formula	system	functional	E$_{mix}$ (reference: WMoTe$_4$ and WMoS$_4$ sheets of the same type) [meV per atom]
WMoTe$_2$S$_2$	2D form	PBE	11.01